Calculated properties

Within r2SCAN+rVV10 and r2SCAN, AgCd2InSe4 (#121) is found to have a mean ε_∞ of 7.33. Ta2VF12 (#2) was studied in r2SCAN+U+rVV10 and HSE06, where its high-frequency dielectric constant equals 2.33, its lattice contribution to the permittivity ε_latt equals 2.63, its index of refraction equals 1.53, its Δn equals 0.014, its below-gap reflectance equals 0.043 and its electronic polarizability volume equals 14.7 Å³ per formula unit. Within DFT-r2SCAN, CaHf(BO3)2 (R-3) is found to have a vibrational Helmholtz free energy at 50 K of 96 meV per atom, a vibrational Helmholtz free energy at 100 K of 95 meV per atom, a vibrational Helmholtz free energy at 200 K of 87 meV per atom, a vibrational Helmholtz free energy at 298 K of 74 meV per atom, a vibrational Helmholtz free energy at 600 K of 2 meV per atom and a vibrational Helmholtz free energy at 1000 K of -144 meV per atom. Hf2TiPt4Sb4 (#121) was studied in DFT-r2SCAN, where its maximum squared thickness-shear coupling factor equals 0.1 %, its maximum effective transverse piezoelectric stress constant of a clamped thin film equals 0.09 C/m2 and its maximum energy harvesting figure of merit equals 0.04 GPa.